Calculated properties

Q: What does r2SCAN+rVV10 give for a surface O atom (bonded to Si; accepting 2 H bonds from O; 0.2 Å below the adsorbate-free surface's top heavy atom) beside reacted Al(NMe2)3 (turned into C6H20AlN3 (with H2 from the slab, on O)) on α-quartz SiO2(0001) with a geminal silanol density of 9.7 nm⁻² (coverage 0.70 × 10¹⁴ cm⁻²) (remark: other products may be lower)?
A: The bond length O-Si is 1.58 Å and the shortest hydrogen-bond length from H to its acceptor (accepted from O) is 1.34 Å.